Simulation summary

| compound | space group | theory | result |
|---|---|---|---|
| CsCa(CO$_{3}$)F | P$\bar{6}$2m, #189 | r²SCAN | energy of the self-trapped hole level above the valence band maximum 1.84 eV; hole self-trapping energy 0.833 eV |
| Bi$_{24}$V$_{2}$O$_{41}$ (bismuth vanadium oxide) | P222, #16 | r²SCAN | energy of the self-trapped hole level above the valence band maximum 1.31 eV; hole self-trapping energy 0.451 eV |
| γ-Ca2SiO4 | Pnma | r²SCAN | energy of the self-trapped hole level above the valence band maximum 2.14 eV; hole self-trapping energy 0.75 eV; O-site self-trapped hole (STH) level above the valence band edge 2.14 eV |
| MgHfO$_{3}$ (magnesium hafnium oxide) | R3c, #161 | r²SCAN | energy of the self-trapped hole level above the valence band maximum 2.14 eV; hole self-trapping energy 0.796 eV |
| SiP2O7 | P63/m | r²SCAN | energy of the self-trapped hole level above the valence band maximum 2.52 eV; hole self-trapping energy 0.873 eV |
| zincblende MgS | - | r2SCAN+rVV10 | energy of the self-trapped hole level above the valence band maximum 0.80 eV; hole self-trapping energy 0.195 eV |
| Sr$_{3}$(BO$_{3}$)$_{2}$ | R$\bar{3}$c, #167 | r²SCAN | energy of the self-trapped hole level above the valence band maximum 2.12 eV; hole self-trapping energy 0.76 eV |
| RbH$_{2}$I$_{3}$O$_{9}$ | P1, #1 | r2SCAN+rVV10 | energy of the self-trapped hole level above the valence band maximum 2.06 eV; hole self-trapping energy 0.631 eV |
| MgCdO$_{2}$ (magnesium cadmium oxide) | P3m1, #156 | r²SCAN | energy of the self-trapped hole level above the valence band maximum 0.60 eV; hole self-trapping energy 0.14 eV |
| Sc$_{3}$GaO$_{6}$ (scandium gallium oxide) | R$\bar{3}$, #148 | r2SCAN+rVV10 | energy of the self-trapped hole level above the valence band maximum 1.52 eV; hole self-trapping energy 0.44 eV |
| Pb$_{6}$GeO$_{8}$ | P6$_{3}$mc, #186 | r²SCAN | energy of the self-trapped hole level above the valence band maximum 0.98 eV; hole self-trapping energy 0.373 eV |
| Ti$_{3}$SnO$_{7}$ (titanium tin oxide) | P2$_{1}$, #4 | r²SCAN | energy of the self-trapped hole level above the valence band maximum 1.41 eV; hole self-trapping energy 0.61 eV |
| CaZnSe$_{2}$ (calcium zinc selenide) | P$\bar{4}$m2, #115 | r2SCAN+rVV10 | energy of the self-trapped hole level above the valence band maximum 0.77 eV; hole self-trapping energy 0.14 eV |
| Y$_{2}$Ge$_{2}$O$_{7}$ | P4$_{3}$2$_{1}$2, #96 | r²SCAN | energy of the self-trapped hole level above the valence band maximum 2.17 eV; hole self-trapping energy 0.912 eV |
| ferroelectric LiTaO3 | R3c | r²SCAN | energy of the self-trapped hole level above the valence band maximum 2.25 eV; hole self-trapping energy 0.791 eV |
| cubic ZrMo$_{2}$O$_{8}$ | P2$_{1}$3, #198 | r²SCAN | energy of the self-trapped hole level above the valence band maximum 2.60 eV; hole self-trapping energy 0.977 eV |
| Y(NO$_{3}$)$_{3}$ | P2$_{1}$/c, #14 | r2SCAN+rVV10 | energy of the self-trapped hole level above the valence band maximum 2.52 eV; hole self-trapping energy 1.084 eV |
| CuNbO3 | C2/m | r²SCAN | energy of the self-trapped hole level above the valence band maximum 0.61 eV; hole self-trapping energy 0.29 eV |
| Bi12TiO20 | I23 | r²SCAN | energy of the self-trapped hole level above the valence band maximum 0.95 eV; hole self-trapping energy 0.26 eV |
| Cu(CO)(HSO4) | P2_1/c | r2SCAN+rVV10 | energy of the self-trapped hole level above the valence band maximum 2.97 eV; hole self-trapping energy 0.979 eV |
| BaSb2O6 | P-31m | r²SCAN | energy of the self-trapped hole level above the valence band maximum 2.65 eV; hole self-trapping energy 0.985 eV |
| ZnAlBS$_{4}$ | I$\bar{4}$, #82 | r²SCAN | energy of the self-trapped hole level above the valence band maximum 0.92 eV; hole self-trapping energy 0.21 eV |
| Pb2As2O5 | P21/c | r²SCAN | energy of the self-trapped hole level above the valence band maximum 1.29 eV; hole self-trapping energy 0.49 eV; O-site self-trapped hole (STH) level above the valence band edge 0.00 eV |
| BaSnSi3O9 | P-6c2 | r²SCAN | energy of the self-trapped hole level above the valence band maximum 2.05 eV; hole self-trapping energy 0.736 eV |
| LaSeS$_{5}$ | P1, #1 | r2SCAN+rVV10 | energy of the self-trapped hole level above the valence band maximum 0.57 eV; hole self-trapping energy 0.202 eV |
| La$_{2}$MgSnO$_{6}$ (lanthanum magnesium tin oxide) | P2$_{1}$/c, #14 | r²SCAN | energy of the self-trapped hole level above the valence band maximum 1.38 eV; hole self-trapping energy 0.38 eV |
| clinopyroxene MgGeO$_{3}$ | C2/c, #15 | r²SCAN | energy of the self-trapped hole level above the valence band maximum 2.00 eV; hole self-trapping energy 0.697 eV |
| Y2GeO5 | C2/c | r²SCAN | energy of the self-trapped hole level above the valence band maximum 2.47 eV; hole self-trapping energy 0.945 eV |
| RbC$_{3}$O$_{3}$ | C2/m, #12 | r2SCAN+rVV10 | energy of the self-trapped hole level above the valence band maximum 0.97 eV; hole self-trapping energy 0.393 eV |
| ErVO4 | I41/a | r2SCAN+rVV10 | energy of the self-trapped hole level above the valence band maximum 0.98 eV; hole self-trapping energy 0.251 eV |
| Tl$_{2}$GeF$_{6}$ | P$\bar{3}$m1, #164 | r²SCAN | energy of the self-trapped hole level above the valence band maximum 3.28 eV; hole self-trapping energy 1.383 eV |
| Cd$_{4}$OF$_{6}$ | P4$_{2}$/nmc, #137 | r²SCAN | energy of the self-trapped hole level above the valence band maximum 1.85 eV; hole self-trapping energy 0.80 eV |